[DFT-r2SCAN] a-In-Zn-O (cation ratio In:Zn = 1:2), O atom (bonded to 3 In and 1 Zn; 2.95 Å from the defect) at an O vacancy holding one H (charge -1; as H on metal; the missing O was bonded to 5 Zn; nearest metals Zn at 1.8 Å, Zn at 1.9 Å, Zn at 2.1 Å, Zn at 2.2 Å and Zn at 2.3 Å) (remark: such values missed their lab check; a learned potential made the glass; it may ionize in a larger cell; metals trap two of the electrons, and in HSE06 such forms are almost never as stable as charge +1): NQCC C_Q for ¹⁷O = 2.62 MHz, quadrupolar asymmetry parameter ηQ = 0.28
[DFT-r2SCAN] amorphous Ga-Zn oxide (Ga:Zn = 1:1), O atom (bonded to 1 Ga and 2 Zn at 1.86 to 1.94 Å), defect-free, quenched sample 8 (remark: such values missed their lab check; a learned potential made the glass): NQCC C_Q for ¹⁷O = 3.43 MHz, quadrupolar asymmetry parameter ηQ = 0.32
[HSE06 on r²SCAN geometries] amorphous In-Ga-Zn-O (In:Ga:Zn = 2:1:1), O atom (bonded to 3 In and 1 Ga; 3.02 Å from the defect) at an O vacancy with one H 2.3 Å away (charge -1; as H on metal; the missing O was bonded to 1 In, 1 Ga and 1 Zn; the metals nearest to the vacant site are Ga at 1.6 Å, In at 1.8 Å, Zn at 2.6 Å, Zn at 2.9 Å and Ga at 3.4 Å) (remark: such values missed their lab check; a learned potential made the glass; metals trap two of the electrons, and in HSE06 such forms are almost never as stable as charge +1): NQCC C_Q for ¹⁷O = 1.77 MHz
[LAK on r²SCAN geometries] amorphous In-Ga-Zn-O (In:Ga:Zn = 3:2:1), O atom (bonded to 2 In and 1 Ga; 3.00 Å from the defect) at an O vacancy holding one H (charge +1; as H on metal; the missing O was bonded to 3 In and 1 Ga; nearest metals In at 2.1 Å, In at 2.3 Å, In at 2.3 Å, Ga at 2.4 Å and Ga at 3.7 Å) (remark: such values missed their lab check; a learned potential made the glass): NQCC C_Q for ¹⁷O = 4.75 MHz